DFT (PBEsol) predicts that V_Cu^{0} (11-fold site) in LaPdCu4 intermetallic (space group R3m) (24-atom supercell, referenced to the pure elements) has a formation enthalpy of 0.85 eV.
DFT (PBE) gives In_As^{0} in AlInAsSb (space group R3m) (28-atom supercell, referenced to the pure elements) a formation enthalpy of 2.34 eV.
DFT (PBE) predicts that a neutral Mg vacancy in Mg4SnSiO8 (space group F-43m) (28-atom cell, from the pure elements) has a formation enthalpy of 8.34 eV.
DFT (PBE) gives V_Co^{0} in cubic Laves phase Co2Nb (24-site supercell, μ_Nb at the Nb-rich limit) a formation enthalpy of 1.82 eV.
MACE-MPA-0 (machine-learned potential) predicts that Cu_Ga^{0} in copper gallium aluminum oxide (Cu2GaAlO4) (space group P-3m1) (biaxially strained by -1.2% in the (0001) plane, supercell of 32 atoms, pure-element chemical potentials) has a formation enthalpy of 3.44 eV.
vdW-DF-cx gives Au_In^{0} (site 3 of 5) in gold indium antimonide (Au4In7Sb) (space group Amm2) (24-atom supercell, referenced to the pure elements) (remark: doubtful: it includes the strain energy of another functional's geometry) a formation enthalpy of 0.38 eV.
rev-vdW-DF2 gives a neutral Te vacancy (site 2 of 4) in WMo3Te8 (space group Pmm2) (24-atom cell, from the pure elements) a formation enthalpy of 2.89 eV.
PET-OMat-S (machine-learned potential) predicts that a neutral Sn-on-Si antisite (next to 1 Ge and 3 Si) in Sn2Ge7Si7 (space group C2) (32-atom cell, from the pure elements) has a formation enthalpy of 0.30 eV.